DFT results

Crystal; Case; Method; Remark; Initial-state O 1s core-level binding energy shift relative to the O average in the defect-free film [eV]; Initial-state O 1s core-level binding energy shift relative to the same atom in the defect-free structure [eV]
a-In–Ga–Zn–O with cation ratio In:Ga:Zn = 1:3:6; "O atom (bonded to 1 Ga and 3 Zn; to 1 Ga and 2 Zn without the defect; 2.90 Å from the defect) at an O vacancy (charge +2; the missing O was bonded to 1 Ga and 3 Zn; nearest metals Zn at 2.0 Å, Zn at 2.5 Å, Zn at 2.8 Å, Zn at 2.8 Å and Ga at 3.0 Å)"; DFT (r2SCAN); "not checked against measurements; a learned potential made the glass; includes a lasting rearrangement of the glass; without the cell's charged background, about 0.2 eV higher per unit of positive charge; with the core hole its sign may differ"; 0.16; 0.40
amorphous In-Ga oxide (In:Ga = 1:2); "O atom (bonded to 1 In and 2 Ga; 3.00 Å from the defect) at an O vacancy holding one H (charge +1; as H on metal; the missing O was bonded to 1 In and 2 Ga; nearest metals Ga at 1.9 Å, In at 2.2 Å, Ga at 2.3 Å, Ga at 3.1 Å and Ga at 3.7 Å)"; DFT (r2SCAN); "not checked against measurements; a learned potential made the glass; without the cell's charged background, about 0.2 eV higher per unit of positive charge; with the core hole its sign may differ"; 0.28; 0.43
amorphous In-Ga oxide (In:Ga = 3:1); "O atom (bonded to 3 In and 1 Ga; 3.72 Å from the defect) at interstitial H (charge +1; as a hydroxyl; nearest metals Ga at 2.4 Å, In at 2.6 Å, In at 2.7 Å, In at 2.9 Å and In at 3.1 Å)"; DFT (r2SCAN); "not checked against measurements; a learned potential made the glass; without the cell's charged background, about 0.2 eV higher per unit of positive charge; with the core hole its sign may differ"; -0.15; 0.06
amorphous oxide of In and Zn in the atomic ratio 1:3; "O atom (bonded to 4 Zn; 3.39 Å from the defect) at an O vacancy holding one H (charge -1; as H on metal; the missing O was bonded to 2 In and 2 Zn; nearest metals Zn at 2.1 Å, In at 2.2 Å, In at 2.3 Å, Zn at 2.8 Å and Zn at 3.0 Å)"; DFT (r2SCAN); "not checked against measurements; a learned potential made the glass; it may ionize in a larger cell; metals trap two of the electrons, and in HSE06 such forms are almost never as stable as charge +1; without the cell's charged background, about 0.2 eV higher per unit of positive charge; with the core hole its sign may differ"; 0.23; 0.15